DFT-PBEsol predicts that a two-dimensional structure of Al3GaP2Br2 has an average nearest-neighbor distance of 2.460 Å, a distance between the outermost atomic planes of 8.694 Å, a unit-cell parameter a of 3.507 Å, a lattice parameter b of 4.930 Å, an average bond length from Al to its 4 closest atoms of 2.491 Å and an average bond length from Ga to its 4 closest atoms of 2.440 Å.